Simulation summary

With r2SCAN ΔSCF on r2SCAN+rVV10 geometries, we obtain for a surface N atom (bonded to 3 Al, and to Si of the adsorbate; 0.1 Å above the adsorbate-free surface's top heavy atom) beside intact adsorbed SiH2I2 on AlN(101̄0) (clean surface) (at a coverage of 1.08/nm²) (remark: its lab check passed, but had no case like this; at best metastable, as a reacted form is lower) a N 1s core ionization energy (relative to the vacuum level of the surface with no adsorbate, calibrated using one experimental peak) of 402.14 eV, a N 1s relative binding energy (substrate line set to zero) of 1.03 eV, an initial-state contribution to the substrate-referenced nitrogen 1s binding-energy shift of 0.95 eV and a N 1s core-level shift from the substrate line (final-state part only) of 0.08 eV. Calculations on an N atom (bonded to 3 H, and to Ga of the surface; donating an H bond to N) of intact adsorbed NH3 on GaN(101̄0) (clean surface) (at a coverage of 1.01/nm²) with r2SCAN ΔSCF on r2SCAN+rVV10 geometries (remark: its lab check passed, but had no case like this) yield a N 1s core ionization energy (relative to the vacuum level of the surface with no adsorbate, calibrated using one experimental peak) of 405.70 eV, a N 1s relative binding energy (substrate line set to zero) of 3.91 eV, an initial-state contribution to the substrate-referenced nitrogen 1s binding-energy shift of 1.99 eV and a N 1s core-level shift from the substrate line (final-state part only) of 1.92 eV. Calculations on an N atom (bonded to O and Co) of intact adsorbed Co(CO)3(NO) on hydroxylated m-HfO₂(1̄11) with terminal and bridging OH coverages of 2.3 and 2.3 nm⁻² (at a coverage of 0.76/nm²) with HSE06 ΔSCF on r2SCAN+rVV10 geometries (remark: its lab check passed, but had no case like this; a bond of the surface opens) yield a N 1s core ionization energy (relative to the vacuum level of the surface with no adsorbate, calibrated using one experimental peak) of 405.73 eV. With HSE06 ΔSCF on r2SCAN+rVV10 geometries, we obtain for an N atom (in a molecule with no bond to the surface; bonded to 2 N; accepting an H bond from N) of intact adsorbed benzotriazole on Si₃N₄(0001) (β phase, NH₂: 6.0 nm⁻², NH: 6.0 nm⁻²) (at a coverage of 0.67/nm²) (remark: its lab check passed, but had no case like this) a N 1s core ionization energy (relative to the vacuum level of the surface with no adsorbate, calibrated using one experimental peak) of 404.61 eV and a N 1s relative binding energy (substrate line set to zero) of 4.18 eV. Calculations on an N atom (in C9H24N3Zr; bonded to 2 C and Zr; accepting an H bond from O; one of 3 alike) of the adsorbed product of the step O-H* + Zr(NEtMe)4 → O-Zr(NEtMe)3* + HNEtMe on hydroxylated hexagonal La2O3(0001), with 10.0 OH per nm² (coverage 0.83 per nm²) with HSE06 ΔSCF on r2SCAN+rVV10 geometries (remark: its lab check passed, but had no case like this; one of several forms of this termination; the surface is metastable, as it has a lower form; the product may have lower forms; a little less sure, as it converged slowly) yield a N 1s core ionization energy (relative to the vacuum level of the surface with no adsorbate, calibrated using one experimental peak) of 401.19 eV. Calculations on an N atom (in a molecule with no bond to the surface; bonded to 3 H; accepting an H bond from O, donating an H bond to O) of intact adsorbed NH3 on α-cristobalite SiO₂(101) surface with 2.4 OSi(CH3)3 and 2.4 OH groups per nm² (at a coverage of 0.61/nm²) with r2SCAN ΔSCF on r2SCAN+rVV10 geometries (remark: its lab check passed, but had no case like this; one of several forms of this termination) yield a N 1s core ionization energy (relative to the vacuum level of the surface with no adsorbate, calibrated using one experimental peak) of 404.46 eV. Calculations on an N atom (bonded to 2 C and Hf; one of 4 alike) of intact adsorbed Hf(NEtMe)4 on Si(100)-(2×1), with one OH and one H on each dimer, and every OH on the same side of the row (coverage 0.42 per nm²) with PBEsol ΔSCF on r2SCAN+rVV10 geometries (remark: its lab check passed, but had no case like this; the surface is metastable, as it has a lower form; at best metastable, as a reacted form is lower) yield a N 1s core ionization energy (relative to the vacuum level of the surface with no adsorbate, calibrated using one experimental peak) of 402.52 eV. With PBEsol ΔSCF on r2SCAN+rVV10 geometries, we obtain for an N atom (bonded to N and C, and to Ge of the surface) of intact adsorbed benzotriazole on bare Ge(100) p(2×2) surface with tilted dimers (at a coverage of 0.78/nm²) (remark: its lab check passed, but had no case like this; less sure, as electrons probably drifted into a level that the hole pulls down) a N 1s core ionization energy (relative to the vacuum level of the surface with no adsorbate, calibrated using one experimental peak) of 405.71 eV. With r2SCAN ΔSCF on r2SCAN+rVV10 geometries, we obtain for an N atom (bonded to 5 Cu of the surface) of adsorbed atomic N on bare Cu(100) (coverage 0.99 per nm²) a N 1s BE (vs. EF, one-point calibration to experiment) of 396.31 eV. Calculations on a surface N atom (bonded to H and 3 Ti, and to Mg of the adsorbate; 0.1 Å above the adsorbate-free surface's top heavy atom; one of 2 alike) beside the adsorbed product of the step N-H* + MgCp2 → N-Mg(C5H5)* + CpH on TiN(111) with a full NH adlayer extending the nitrogen sublattice (at a coverage of 1.08/nm²) with r2SCAN ΔSCF on r2SCAN+rVV10 geometries (remark: its lab check passed, but had no case like this; an idealized termination; the product may have lower forms) yield a N 1s BE (vs. EF, one-point calibration to experiment) of 396.89 eV, a N 1s relative binding energy (substrate line set to zero) of -0.33 eV, an initial-state contribution to the substrate-referenced nitrogen 1s binding-energy shift of -0.92 eV and a N 1s core-level shift from the substrate line (final-state part only) of 0.59 eV. Calculations on a surface N atom (bonded to 4 Ta, and to Zn of the adsorbate; 0.2 Å above the adsorbate-free surface's top heavy atom) beside intact adsorbed ZnEt2 on bare cubic TaN(100), distorted (coverage 0.65 per nm²) with RPBE ΔSCF on r2SCAN+rVV10 geometries (remark: its lab check passed, but had no case like this; the thin slab distorts; the surface is metastable, as it has a lower form; the slab is probably too thin, so it may be 0.4 eV off) yield a N 1s BE (vs. EF, one-point calibration to experiment) of 397.75 eV and a N 1s relative binding energy (substrate line set to zero) of -0.69 eV. Calculations on an N atom (bonded to 2 C and Zr) of intact adsorbed Zr(NEtMe)4 on uncovered (110) face of molybdenum (at a coverage of 0.65/nm²) with r2SCAN ΔSCF on r2SCAN+rVV10 geometries (remark: its lab check passed, but had no case like this; the hole is probably overscreened in this small cell; a charge-transfer final state, so the main line may lie higher) yield a N 1s BE (vs. EF, one-point calibration to experiment) of 398.03 eV.